With transition-state theory on rev-vdW-DF2 on r2SCAN+rVV10 geometries, we obtain for one H2O molecule in non-crystalline MgSiO3 (remark: not checked against measurements; a learned potential made the glass; for the intact gas, which may also react with the glass; uncertain by an order of magnitude or more; a real film may be far more permeable; in some cells a lower path may be missing, or one of the path's saddles is unconfirmed, so the barrier may be too low, or the gas reacts beyond the saddle, or the top is approximate, as no saddle converged) a log₁₀[P/(mol m⁻¹ s⁻¹ Pa⁻¹)] for the dilute gas at 200 °C, 5-cell median of -32.0, a log₁₀[P/(mol m⁻¹ s⁻¹ Pa⁻¹)] for the dilute gas at 400 °C, 5-cell median of -27.1 and a log₁₀[P/(mol m⁻¹ s⁻¹ Pa⁻¹)] for the dilute gas at 900 °C, 5-cell median of -22.1.
Calculations on InSb (F-43m) with Zn on 6.25% of the In sites (9.0×10²⁰ cm⁻³) (periodic array of neutral dopants, at the undoped r2SCAN+rVV10 lattice, no spin-orbit coupling) with LAK on r2SCAN geometries (remark: not checked against measurements) yield a VBM energy of the doped crystal relative to the pristine VBM, after alignment at the host cores of 0.087 eV, an unfolded spectral weight of the valence band maximum of 99 %, a zinc character of the valence band edge of 1.6 %, a shift of the conduction band minimum on doping, referenced to the host atomic cores of 0.074 eV, a band-unfolding weight of the CBM state of 100 % and a projection of the CBM state onto Zn of 2.4 %.
Calculations on the etch step *Zn + *SH + HBr(g) → *Zn-Br + H2S(g) (HBr turning SH into H2S; once the site has reacted with 1 HBr) on bare ZnS(110) of the F4̄3m zinc-blende polymorph (cell area 1.22 nm²) with r2SCAN+rVV10 (remark: the saddle may be that of another motion) yield a Zn-Br separation at the saddle point (bond formed in the reaction) of 4.04 Å, a S-H separation at the saddle point (bond formed in the reaction) of 1.35 Å, a Br-H separation at the saddle point (bond broken in the reaction) of 2.68 Å, a length of the shortest of 3 scissile S-Zn bonds in the transition-state geometry of 2.35 Å, a length of the longest of 3 scissile S-Zn bonds in the transition-state geometry of 4.07 Å and a lower bound on the imaginary-mode wavenumber of the transition state of 30 cm-1.
Calculations on gaseous BeS (name: beryllium monosulfide) with G0W0@ωB97X-D3(BJ)//ωB97X-D3(BJ) (remark: not checked against measurements) yield a binding energy of occupied level 2 counted down from the HOMO, degenerate levels counted once of 11.0 eV and a binding energy of occupied level 3 counted down from the HOMO, degenerate levels counted once of 19.9 eV.
With RPBE//rev-vdW-DF2, we obtain for the elementary step RuH(PF3)4* → Ru(PF3)4* + H* at the Al/Ru-terminated (110) surface of RuAl (remark: the barrier may be too low, as DFT didn't follow the whole path) a reaction barrier measured from the adsorbed reactant of 0.23 eV.
With r2SCAN meta-GGA, we obtain for an In atom (bonded to 6 O; 3.95 Å from the defect) at an O vacancy holding one H (charge +1; as H on metal; the missing O was bonded to 1 In, 1 Ga and 1 Zn; nearest metals Ga at 1.8 Å, In at 2.1 Å, Zn at 2.3 Å, Ga at 3.1 Å and In at 3.7 Å) in a-InGaZnO (In:Ga:Zn = 3:2:1) (remark: such values missed their lab check, which had only other elements; a learned potential made the glass) a quadrupole coupling constant C_Q of ¹¹⁵In of -208 MHz and a η (EFG) of 0.74.
With r2SCAN+rVV10, we obtain for (Y, Al) co-substituted perovskite BaTiO3 (6 Y on Ba sites and 6 Al on Ti sites per 8 formula units) (single SQS, fully relaxed, space group Cc, pseudocubic a ≤ b ≤ c) (remark: not checked against measurements) a lattice parameter a of 3.748 Å, a unit cell parameter b of 3.780 Å, a c-axis lattice constant of 3.780 Å and a V_cell/Z of 53.56 Å3.
With HSE06 hybrid DFT, we obtain for a B-for-Ga substitution adjacent to a Sc-for-Ga substitution in GaN (charge +1, spin 1/2, about Cs symmetry, nucleus: N with 3 Ga at 1.94 to 1.96 Å, with the most spin) a ¹⁴N principal hyperfine coupling constant (smallest in magnitude) of -5.67 MHz, a ¹⁴N principal hyperfine coupling constant (middle by magnitude) of -5.83 MHz, a principal ¹⁴N hyperfine coupling constant of largest magnitude of 107 MHz and a core-polarization contribution to the ¹⁴N isotropic hyperfine coupling constant of -38.5 MHz.
With r2SCAN + T-matrix and Boltzmann transport, we obtain for a H-for-N substitution in β-Si3N4 in P63/m (Wyckoff 2c N site on the threefold axis, charge state -2, H displaced off the site like an interstitial next to a vacancy, without free-carrier scattering, defect density 1×10^20 cm^-3, averaged over directions) (remark: this method missed its lab check on dopants that give free carriers; the defect's scattering is probably a little low; this method makes the pure crystal's conductivity far too high) a phonon heat conductivity at a temperature of 200 K of 141 W/m-K, a phonon heat conductivity at a temperature of 400 K of 76.2 W/m-K and a phonon heat conductivity at a temperature of 600 K of 53.9 W/m-K.
With r2SCAN ΔSCF on r2SCAN+rVV10 geometries, we obtain for a C atom (in a molecule with no bond to the surface; bonded to 3 H and C; C-C 1.52 Å) of intact adsorbed Zr(NEtMe)4 on α-cristobalite SiO2(101) with 4.9 single silanols per nm² (coverage 0.61 per nm²) (remark: not checked against measurements; at best metastable, as a reacted form is lower) a C 1s binding energy shift vs. C bonded to 3 H and C in gas-phase TEMAZ of 0.39 eV, an initial-state part of the C 1s shift (relative to C bonded to 3 H and C in gaseous Zr(NEtMe)4) of 0.94 eV and a final-state (screening) part of the C 1s shift (relative to C bonded to 3 H and C in gaseous Zr(NEtMe)4) of -0.55 eV.
Calculations on the homogeneous gas-phase protolytic reaction between Ga(C2H5)I2 and HI producing GaI3 and C2H6 with transition-state theory with Eckart tunneling on r2SCAN-D4//ωB97X-D3(BJ) (remark: the same calculation in ωB97M-V missed its lab check on rates) yield a log10 of the high-pressure-limit rate constant (cm³ molecule⁻¹ s⁻¹) at 100 °C of -18.2, a log10 of the high-pressure-limit rate constant (cm³ molecule⁻¹ s⁻¹) at 200 °C of -17.4, a log10 of the high-pressure-limit rate constant (cm³ molecule⁻¹ s⁻¹) at 300 °C of -16.7 and a log10 of the high-pressure-limit rate constant (cm³ molecule⁻¹ s⁻¹) at 400 °C of -16.3.
Calculations on a surface Rh atom (bonded to H and 9 Rh; level with the adsorbate-free surface's top heavy atom) beside the adsorbed product of the step SiH2Cl* → SiH2* + Cl* (earlier: SiH2Cl2 dissociates at its bond to Cl) on adsorbate-free Rh (111) facet (coverage = 1.01/nm2) with r2SCAN ΔSCF on r2SCAN+rVV10 geometries (remark: its lab check passed, but had no case like this; the product may have lower forms) yield a Rh 3d5/2 core-level binding energy relative to E_F (calibrated against one experimental peak) of 306.64 eV, a ΔBE(Rh 3d5/2) vs. the substrate peak of -0.58 eV, a Rh 3d5/2 initial-state shift vs. the substrate line of -0.63 eV and a Rh 3d5/2 final-state shift vs. the substrate line of 0.05 eV.
With rev-vdW-DF2 on r2SCAN+rVV10 geometries, we obtain for one Br atom on free-standing monolayer 1H-MoS2 with O in place of one S of the upper face (at the transition state for passing through) (remark: bonds of the sheet break open; new bonds form within the sheet) a total spin moment M_s of 1 μ_B.
Calculations on Rh on Ga's site in zinc-blende GaP in F-43m (net spin 1 μB at charge +1 and 0 μB at charge 0) with DD-r2SCAN (remark: the spin is unsure; a lower electronic state was found; other motions may carry the capture; the carrier changes its orbital on the way; such barriers missed their lab check, and real ones can be far lower) yield a Marcus barrier for electron capture in charge state +1 of 2.15 eV.
Calculations on a Cl-for-S substitution adjacent to an interstitial H atom in tungstenite (WS2) in P63/mmc (2H polytype, at the measured lattice, charge 0, Cs symmetry, local vibrational mode: the 4th highest of 6, mostly of atoms other than the defect's H, in a phonon gap) with r2SCAN meta-GGA yield a squared amplitude of the normalized mass-weighted eigenvector on a Cl atom 1.85 Å from the defect H of 0.80 and a squared amplitude of the normalized mass-weighted eigenvector on a W atom 1.62 Å from the defect H of 0.06.
Calculations on the product complex of the gas-phase abstraction Co(tmeda)Cl2 + OH → Co(CH3N(CH2)CH2CH2N(CH3)CH3)Cl2 + H2O (triplet; tmeda: tetramethylethylenediamine) with PBE0-D3(BJ)//ωB97X-D3(BJ) (remark: not checked against measurements; spin-contaminated) yield a ΔH(298 K) relative to separated reactants of -176.0 kJ mol⁻¹.